DFT results

HISS gives Mn2Fe5Al(1 0 0) surface (I4/mmm, tetragonal) (9.7 Å thick layer) a near-Fermi-level density of states (DOS, window half-width ≈ 0.2 eV) of 0.156 states/eV per atom, a degree of spin polarisation around E_F of 60.85 % and a maximum local spin moment of 3.864 μ_B.

PBEsol gives Ti2CoZn(1 1 0) surface (P4/mmm, tetragonal) (10.6 Å thick layer) a net magnetization of 0.14 μB per atom.

PET-MAD-S 1.6 (machine-learned potential) gives Pd4CuIn (C2/m) an E_form of -0.33 eV per atom.

CAM-B3LYP gives AgAlS2O8 (C2/m) a calculated band gap E_g of 8.75 eV.